Computed values

BaCaHf2O6 (P4mm) by MACE-MPA-0 (machine-learned potential) → lowest optical phonon at the zone centre (negative if imaginary) 67.84 cm⁻¹
CsRbSn2Cl6 (P4/mmm), at p = 4 GPa by GGA-PBEsol → change in volume -11.26 %
InSbTe3 (P-1) by PBEsol+D3(BJ) → density of states within about 0.2 eV of the Fermi level 0.284 states/eV per atom
Mn3GaN (P4/mmm), +1.5% biaxial strain in the (001) plane by MACE-MPA-0 (machine-learned potential) (remark: not the ground state) → energy relative to the unstrained cell 3.813 meV/atom, mean in-plane stress, positive in tension 3.573 GPa